With RPBE//rev-vdW-DF2, we obtain for the step Si2H6* + F* → SiH3SiH2* + HF* on Mo(110) with a preadsorbed F coverage of 7.1 nm⁻² (slab area 1.12 × 10⁻¹⁴ cm² per cell) (remark: not checked against measurements; the layer rearranges into a higher form than its reference, and a lower one may exist; an adsorbate has partly split; an adsorbed state may be short-lived; it may split as it lands) a reaction energy with each species adsorbed separately of -0.11 eV. Calculations on the reaction RuO(chd)* → RuO* + chd* on Ru(10-11) (chd: 1,3-cyclohexadiene) with RPBE//rev-vdW-DF2 (remark: this method puts whole depositions too far uphill) yield a reaction energy with each species adsorbed separately of 0.10 eV. Calculations on the reaction O-H* + Hf(MeCp)2Me(OMe) → O-Hf(MeCp)2(OMe)* + CH4 (Hf(MeCp)2Me(OMe) = methoxo(methyl)bis(methylcyclopentadienyl)hafnium) on non-crystalline SiO2 with 4.1 surface OH groups per square nanometer (1.45 nm² of surface per supercell) with ωB97M-V//r2SCAN+rVV10 (remark: not checked against measurements; one patch of a glass that a learned potential made; the gaseous product is hardly bound there; the reference surface relaxed to a lower form; the slab has a lower form) yield a ΔE, separated reactants → adsorbed products of -2.81 eV.